Within HSE, anti-K2NiF4-type OP2Sr4 is found to have a calculated direct gap Eg^dir of 1.98 eV.
Experimentally, O7Si2Y2 (phase not stated) has a density of 4.06 g/cm³. Within HSE, y-O7Si2Y2 is found to have a calculated direct gap Eg^dir of 7.20 eV, a calculated band gap in the presence of spin-orbit coupling of 7.09 eV, a ρ_calc of 4.06 g/cm³ and a decomposition energy (negative if stable) of 11 meV/atom.
Ga4O7Sn (space group Pmn21) was studied in HSE, where its calculated direct gap Eg^dir equals 4.25 eV and its calculated band gap in the presence of spin-orbit coupling equals 3.89 eV.
Bi3O7V (space group P-1) was studied in HSE, where its calculated direct gap Eg^dir equals 3.84 eV and its calculated band gap in the presence of spin-orbit coupling equals 3.62 eV.